According to rev-vdW-DF2, O2 adsorbed on Ru(0001) with an O precoverage of 11.8 nm⁻² (1.02 nm² cell) has a d(O_ads–Ru_surf), shortest of 1.99 Å and an intramolecular O–O bond length of the adsorbed species of 1.43 Å.